Computed values

TaNbAs2P2 (space group Cm)
functional: r2SCAN
volume: 17.1 Å³/atom

Ta2W4Mo (space group R-3m)
functional: SOGGA
volume: 16.0 Å³/atom